{"compound": "α-cristobalite SiO2(101) with 4.9 single silanols per nm²", "system": "band of the bend of OH bonded to Hf and Si (mixed with the Si-O stretch of OH bonded to Si; motion of the slab's own bonds; one mode per cell) at the reacting site after the step O-H* + Hf(OMe)4 → O-Hf(OMe)3* + MeOH, 1.6 nm² cell", "method": "rev-vdW-DF2", "remark": "not checked against measurements; the product may have lower forms", "per-cell infrared absorption intensity for light polarized normal to the surface [km/mol]": 86}
{"compound": "clean Si(001)-2×1", "system": "band of the twist of SiH2 bonded to C and Si (one mode per cell) at the reacting site after the step Si2H6(g) → Si2H5* + H* (at the two atoms of one dimer (bare Si and bare C)), 2.4 nm² cell", "method": "DFT-PBEsol", "remark": "not checked against measurements; the product may have lower forms", "per-cell infrared absorption intensity for light polarized normal to the surface [km/mol]": 0.2}